Computed values

formula  case  functional  remark  result
an isolated pair of neutral Sc and Cr atoms  lowest electronic state found, head-on collision, by centre-of-mass energy  scalar-relativistic CCSD(T)  not checked against measurements  internuclear separation at closest approach for E = 10 eV 1.356 Å; internuclear separation at closest approach for E = 30 eV 1.148 Å; internuclear separation at closest approach for E = 100 eV 0.904 Å; internuclear separation at closest approach for E = 300 eV 0.693 Å; internuclear separation at closest approach for E = 1000 eV 0.4948 Å; internuclear separation at closest approach for E = 3000 eV 0.3311 Å
isolated F⁰–Ar⁰ atom pair  lowest state found, impact parameter b = 0, vs. Ecm  scalar-relativistic r2SCAN  not checked against measurements  internuclear separation at closest approach for E = 1 eV 1.772 Å; internuclear separation at closest approach for E = 3 eV 1.557 Å; internuclear separation at closest approach for E = 10 eV 1.265 Å; internuclear separation at closest approach for E = 30 eV 1.000 Å; internuclear separation at closest approach for E = 100 eV 0.764 Å; internuclear separation at closest approach for E = 300 eV 0.571 Å
an isolated pair of neutral I and Xe atoms  lowest electronic state found, head-on collision, by centre-of-mass energy  scalar-relativistic r2SCAN  not checked against measurements  internuclear separation at closest approach for E = 1 eV 2.669 Å; internuclear separation at closest approach for E = 3 eV 2.394 Å; internuclear separation at closest approach for E = 10 eV 2.049 Å; internuclear separation at closest approach for E = 30 eV 1.713 Å; internuclear separation at closest approach for E = 100 eV 1.344 Å; internuclear separation at closest approach for E = 300 eV 1.036 Å
isolated Al⁰–Ba⁰ atom pair  lowest state found, impact parameter b = 0, vs. Ecm  scalar-relativistic ωB97M-V  not checked against measurements  internuclear separation at closest approach for E = 1 eV 2.396 Å; internuclear separation at closest approach for E = 3 eV 2.110 Å; internuclear separation at closest approach for E = 10 eV 1.765 Å; internuclear separation at closest approach for E = 30 eV 1.454 Å; internuclear separation at closest approach for E = 100 eV 1.102 Å; internuclear separation at closest approach for E = 300 eV 0.802 Å
isolated Sr⁰–Sn⁰ atom pair  lowest state found, impact parameter b = 0, vs. Ecm  scalar-relativistic r2SCAN  not checked against measurements  internuclear separation at closest approach for E = 1 eV 2.339 Å; internuclear separation at closest approach for E = 3 eV 2.147 Å; internuclear separation at closest approach for E = 10 eV 1.839 Å; internuclear separation at closest approach for E = 30 eV 1.540 Å; internuclear separation at closest approach for E = 100 eV 1.214 Å; internuclear separation at closest approach for E = 300 eV 0.940 Å
isolated F⁰–Br⁰ atom pair  lowest state found, impact parameter b = 0, vs. Ecm  scalar-relativistic PBE0  not checked against measurements  internuclear separation at closest approach for E = 1 eV 1.391 Å; internuclear separation at closest approach for E = 3 eV 1.332 Å; internuclear separation at closest approach for E = 10 eV 1.209 Å; internuclear separation at closest approach for E = 30 eV 1.049 Å; internuclear separation at closest approach for E = 100 eV 0.845 Å; internuclear separation at closest approach for E = 300 eV 0.644 Å
isolated Si⁰–Lu⁰ atom pair  lowest state found, impact parameter b = 0, vs. Ecm  scalar-relativistic ωB97M-V  not checked against measurements  internuclear separation at closest approach for E = 1 eV 1.926 Å; internuclear separation at closest approach for E = 3 eV 1.786 Å; internuclear separation at closest approach for E = 10 eV 1.557 Å; internuclear separation at closest approach for E = 30 eV 1.309 Å; internuclear separation at closest approach for E = 100 eV 1.037 Å; internuclear separation at closest approach for E = 300 eV 0.787 Å
isolated Cu⁰–Br⁰ atom pair  lowest state found, impact parameter b = 0, vs. Ecm  scalar-relativistic CCSD(T)  not checked against measurements  internuclear separation at closest approach for E = 1 eV 1.645 Å; internuclear separation at closest approach for E = 3 eV 1.578 Å; internuclear separation at closest approach for E = 10 eV 1.434 Å; internuclear separation at closest approach for E = 30 eV 1.240 Å; internuclear separation at closest approach for E = 100 eV 1.000 Å
an isolated pair of neutral Mg and Cd atoms  lowest electronic state found, head-on collision, by centre-of-mass energy  scalar-relativistic ωB97M-V  not checked against measurements  internuclear separation at closest approach for E = 1000 eV 0.517 Å; internuclear separation at closest approach for E = 3000 eV 0.347 Å
isolated Na⁰–Zr⁰ atom pair  lowest state found, impact parameter b = 0, vs. Ecm  scalar-relativistic LDA  not checked against measurements  internuclear separation at closest approach for E = 1 eV 2.040 Å; internuclear separation at closest approach for E = 3 eV 1.817 Å; internuclear separation at closest approach for E = 10 eV 1.528 Å; internuclear separation at closest approach for E = 30 eV 1.257 Å; internuclear separation at closest approach for E = 100 eV 0.942 Å; internuclear separation at closest approach for E = 300 eV 0.696 Å
isolated N⁰–Se⁰ atom pair  lowest state found, impact parameter b = 0, vs. Ecm  scalar-relativistic r2SCAN  not checked against measurements  internuclear separation at closest approach for E = 1000 eV 0.3934 Å; internuclear separation at closest approach for E = 3000 eV 0.2475 Å
isolated Nb⁰–Rh⁰ atom pair  lowest state found, impact parameter b = 0, vs. Ecm  scalar-relativistic r2SCAN  not checked against measurements  internuclear separation at closest approach for E = 1 eV 1.653 Å; internuclear separation at closest approach for E = 3 eV 1.606 Å; internuclear separation at closest approach for E = 10 eV 1.495 Å; internuclear separation at closest approach for E = 30 eV 1.336 Å; internuclear separation at closest approach for E = 100 eV 1.116 Å; internuclear separation at closest approach for E = 300 eV 0.905 Å
isolated Sr⁰–Cs⁰ atom pair  lowest state found, impact parameter b = 0, vs. Ecm  scalar-relativistic Hartree-Fock  not checked against measurements  internuclear separation at closest approach for E = 1000 eV 0.708 Å; internuclear separation at closest approach for E = 3000 eV 0.499 Å
an isolated pair of neutral Sc and Cu atoms  lowest electronic state found, head-on collision, by centre-of-mass energy  scalar-relativistic MP2  not checked against measurements  internuclear separation at closest approach for E = 1 eV 1.813 Å; internuclear separation at closest approach for E = 3 eV 1.665 Å; internuclear separation at closest approach for E = 300 eV 0.709 Å; internuclear separation at closest approach for E = 1000 eV 0.514 Å; internuclear separation at closest approach for E = 3000 eV 0.349 Å
isolated Co⁰–Rb⁰ atom pair  lowest state found, impact parameter b = 0, vs. Ecm  scalar-relativistic PBE0  not checked against measurements  internuclear separation at closest approach for E = 1 eV 2.016 Å; internuclear separation at closest approach for E = 3 eV 1.786 Å; internuclear separation at closest approach for E = 10 eV 1.513 Å; internuclear separation at closest approach for E = 30 eV 1.268 Å; internuclear separation at closest approach for E = 100 eV 1.010 Å; internuclear separation at closest approach for E = 300 eV 0.800 Å
an isolated pair of neutral Ti and Ba atoms  lowest electronic state found, head-on collision, by centre-of-mass energy  scalar-relativistic ωB97M-V  not checked against measurements  internuclear separation at closest approach for E = 1 eV 2.287 Å; internuclear separation at closest approach for E = 3 eV 2.014 Å; internuclear separation at closest approach for E = 10 eV 1.728 Å; internuclear separation at closest approach for E = 30 eV 1.447 Å; internuclear separation at closest approach for E = 100 eV 1.138 Å; internuclear separation at closest approach for E = 300 eV 0.871 Å